Computed values

With DFT-r2SCAN, we obtain for Zr2AgGa2 in P4/mbm, tetragonal a Zr-4d N(E_F) per eV per Zr atom of 0.86, an Ag-4d N(E_F) per eV per Ag atom of 0.13, a Ga-4s N(E_F) per eV per Ga atom of 0.027 and a Ga-4p N(E_F) per eV per Ga atom of 0.31.
With DFT-r2SCAN, we obtain for ThRe4Si2 in Pnnm, orthorhombic a Th-6d N(E_F) per eV per Th atom of 0.21, a Th-5f N(E_F) per eV per Th atom of 0.17, a Re-5d N(E_F) per eV per Re atom of 0.46 and a Si-3p N(E_F) per eV per Si atom of 0.079.
Calculations on MgHfPtCu in F-43m, cubic with DFT-r2SCAN yield a Hf-5d N(E_F) per eV per Hf atom of 1.12, a Pt-5d N(E_F) per eV per Pt atom of 0.22 and a Cu-3d N(E_F) per eV per Cu atom of 0.16.
With DFT-r2SCAN, we obtain for Ta3Ga in I-4, tetragonal a Ta-5d N(E_F) per eV per Ta atom of 0.82, a Ga-4s N(E_F) per eV per Ga atom of 0.025 and a Ga-4p N(E_F) per eV per Ga atom of 0.15.